Simulation summary

Mo4 Ta5 (I4/mmm, #139), (110) slab, thickness t = 20.4 Å by MACE-MPA-0 (machine-learned potential) → surface energy γ 2.7 J m-2
Ca1 O2 (Pna21, #33), (100) slab, thickness t = 14.0 Å by r²SCAN → E_vac − E_CBM 1.2 eV
Te1 Zr7 (Fm-3m, #225), Br-on-Te substitution (Br_{Te}), 1 out of 4 by r2SCAN+SOC (remark: doubtful: it includes the strain energy of another functional's geometry) → energy of substitution 2.1 eV
Ge2 Sc1 Y1 (Pmc21, #26) by HSE06 → electronic density of states near the Fermi level (within about 0.2 eV) 0.363 states/eV per atom
CoPtNi2 (P4mm), (110) surface, 5.5 Å film by r²SCAN → magnetic moment per atom 1.0 μ_B/atom
α-SrSiO3 (C2/c), In substituting for Sr (site 2 of 2), 1 in 6 by HSE06 (remark: doubtful: the result may have an error that comes from the set-up or the analysis) → mean dopant–neighbour distance over the 8 closest atoms 2.713 Å
Ag1 F8 La2 (C2/m, #12) by HISS → calculated band gap 0.0 eV
Ag1 Au4 Mn1 (P4/mmm, #123), (101) slab, thickness t = 6.3 Å by BEEF-vdW (remark: not the ground state) → electronic density of states near the Fermi level (within about 0.2 eV) 0.374 states/eV per atom, spin polarization P close to the Fermi level -20.75 %, highest spin magnetic moment among all atomic sites 4.112 μ_B